compound & space group & experimental value & theory & CBM effective mass [m_e] \\
\hline
LaYLuScO$_6$ & R3 & - & PBEsol & 0.58 \\
SnSe$_2$ (tin(IV) selenide) & Fdd2 & SnSe2 (trigonal, P-3m1): electron mass = 2.9 m_e (density-of-states) & r2SCAN & 0.26 \\